Computed values

Q: What does vdW-DF2 give for Al5Ga3N7As (space group P3m1, No. 156)?
A: The ΔEf is -0.92 eV per atom.